Simulation summary

Ni₂Co₆FeY₃ [R-3m] by r2SCAN -> net moment 0.92 μB/atom
NbTlRbBr₆ [C2/c] by r2SCAN+rVV10 -> net moment 0.11 μB/atom
RhMnMoSi [F-43m] by r2SCAN -> net moment 0.52 μB/atom
AgPbSe₂O₆ [C2/c] by r2SCAN -> net moment 0.00 μB/atom
RhCoMg₂Sb₂ [Ibam] by r2SCAN -> net moment 0.20 μB/atom
Os₂Ba₆ON₆ [R-3] by r2SCAN -> net moment 0.13 μB/atom
U₂YTl₃Te₆ [C2/m] by r2SCAN+rVV10 -> net moment 0.00 μB/atom
RhNa₅O₅ [C2/m] by r2SCAN -> net moment 0.00 μB/atom
MnNi₃Te₈ [C2/m] by r2SCAN+rVV10 -> net moment 0.00 μB/atom
Rb2MgU2Te6 [C2/m] by r2SCAN+rVV10 -> net moment 0.00 μB/atom
Ti2Te3 [C2/m] by r2SCAN -> net moment 0.40 μB/atom
Al₆Rh₅Co [Immm] by r2SCAN -> net moment 0.00 μB/atom
NiMn₃Sc₂ [P6₃/mmc] by r2SCAN -> net moment 0.44 μB/atom
CsTcP₂O₈ [R-3] by r2SCAN -> net moment 0.17 μB/atom
Li3CeBr6 [C2] by r2SCAN+U -> net moment 0.10 μB/atom
Cu2NiAsO6 [C2/c] by r2SCAN+U -> net moment 0.00 μB/atom
Fe2Pd5Pt [Pbam] by r2SCAN -> net moment 1.14 μB/atom
HfMnSi [I4/mmm] by r2SCAN -> net moment 0.00 μB/atom
Ni₂MnCr [I-4m2] by r2SCAN -> net moment 0.26 μB/atom
Hf2Co3Ni [R-3m] by r2SCAN -> net moment 0.54 μB/atom
TiCrBiO₆ [P4₂nm] by r2SCAN+U -> net moment 0.00 μB/atom
Cr₂MgGe₄O₁₂ [C2] by r2SCAN+U -> net moment 0.32 μB/atom
ZnFeSnO4 [P4122] by r2SCAN+U -> net moment 0.00 μB/atom
Pt₉IrMg₂ [P4/mmm] by r2SCAN -> net moment 0.15 μB/atom